Calculated properties

formula, space group, theory, remark, result, expt.
BeEuSiO4, P63, r2SCAN, the magnetic order is undecided, largest atomic moment 6.80 μB; magnetisation 0.97 T; lead of parallel spins over the best other order 1 meV per magnetic atom, -
hafnia, P4/nmm, HSE06, -, computed band gap 4.59 eV, HfO2 (phase not stated): band gap = 5.8 eV (approximate)